Computed values

Formula & Space group & System & Theory & Remark & Average electron effective mass [m_0] \\
\hline
tetragonal Zr2LaKO6 & P4/mmm & - & PBE & doubtful & 0.62 \\
HfSnS3O & Cm & +2.4% uniaxial strain along [010] & r2SCAN & - & 0.42 \\